DFT results

clean Si<sub>0.5</sub>Ge<sub>0.5</sub>(100)-p(2×2) surface with buckled dimers, recoil ejection of Ge from the surface, kick along the outward normal to the Ge atom, which has 1 Ge-Ge and 2 Ge-Si bonds to the surface and lies 0.01 Å below the highest atom, 1.22 nm² cell at 0 K, one trajectory after a recoil of 7.778 eV | r2SCAN molecular dynamics | restoring force F acting on the recoiling Ge atom at 130.33 fs: 0.95 eV/Å | restoring force F acting on the recoiling Ge atom at 170.08 fs: 0.51 eV/Å
Ir (Fm-3m), interstitial Br, most stable site, Br next to 4 Ir, Br taken from HBr with release of H2 | r2SCAN+rVV10 on rescaled r2SCAN geometries (remark: not checked against measurements; the small cell strains the interstitial, raising its energy) | solution energy without ZPE correction: 11.55 eV | ΔE<sub>sol</sub> (with r2SCAN ZPE correction): 11.59 eV
(Mg, Hf)-codoped w-AlN with Mg on 12.5% and Hf on 12.5% of cation sites, fully relaxed Al<sub>36</sub>Mg<sub>6</sub>Hf<sub>6</sub>N<sub>48</sub> supercell, one special quasi-random structure | PBEsol | κ<sub>⊥</sub> (static, perpendicular to c, fixed strain): 9.17 | κ<sub>33</sub> (static, fixed strain): 12.88
*CH3CNC + *O → *CH2CNC + *OH on Ru(0001) | RPBE//rev-vdW-DF2 | activation barrier from reactants adsorbed at infinite separation: 1.49 eV
interstitial hydrogen in amorphous indium gallium zinc oxide (In:Ga:Zn = 2:1:3), q = -1, d(H–Zn) = 1.60 Å, 1.65 Å, d<sub>min</sub>(H···O) = 2.34 Å | r2SCAN (remark: a learned potential made the glass; this method's wavenumbers just missed their lab check) | ω<sub>max</sub> of H (harmonic): 1820 cm^-1 | net atomic charge of H from Bader analysis: -0.41 e
elementary step SiHBr* + * → SiH* + Br* on C54-TiSi<sub>2</sub>(111) with Si termination | r2SCAN+rVV10//rev-vdW-DF2 (remark: the same calculation in rev-vdW-DF2 missed its lab check) | energy barrier for the surface reaction from the adsorbed initial state: 0.62 eV
single carbon atom substituted into the rhodium lattice 2.2 Å beneath the (111) face, off-site relaxation of C | rev-vdW-DF2 (remark: this method missed its lab check on pure metals) | ΔE<sub>sub</sub> for C replacing Rh, with μ(C) = E(CH<sub>4</sub>, gas) − 2 E(H<sub>2</sub>, gas) and μ(Rh) = E(solid Rh) per atom: 3.01 eV | segregation energy ΔE<sub>seg</sub> referenced to a like site 4.3 Å beneath the surface (negative values favour this site): -0.66 eV
borophosphosilicate glass with three B and two P to 14 Si (modelled as Si28B6P4O75), reaction B-O + NH3 → B-NH2 + H-O of one molecule with one B-O bond, at one 1.38 Å bond picked for a low transition state, with the attacked B bonded to 3 O, and the leaving O to 1 B and 1 P at an angle of 140° to the bond | r2SCAN+rVV10 (remark: barely checked against measurements; the glass is a bond-switching model; other bonds change too; probably about 0.2 eV too low, to judge by coupled cluster on molecules) | energy of the transition state with respect to the separated reactants (free molecule and glass): 0.05 eV | transition-state energy above the molecule's lowest state beside the bond: 1.01 eV